Computed values

the potassium nitrate (11-20)/magnesium fluoride (110) heterointerface was studied in r2SCAN+rVV10 with HSE06 band edges, where its valence offset (film less substrate) equals 1.87 eV and its conduction offset (film less substrate) equals -2.71 eV.
Within r2SCAN+rVV10, the tantalum diboride (10-11)/KYS2(10-14) interface (remark: this method failed a lab check: work of separation) is found to have a work of separation of 1.14 J/m².